crystal	symmetry	functional	result
CuGaGeS4	I-4	HSEsol	calculated band gap 2.97 eV
NiMn7O12	C2/c	r2SCAN+U	net magnetic moment μ 1.25 μB per atom